[the study of adsorption in HSE06 (starting from r2SCAN's structures)] orthorhombic strontium digermanide (SrGe2) (Pnma), (001) facet: HSE06 ΔE_ads(O) = 0.03 eV, HSE06 ΔE_ads(S) = -0.60 eV, E_ads(O) − E_ads(S) (HSE06) = 0.63 eV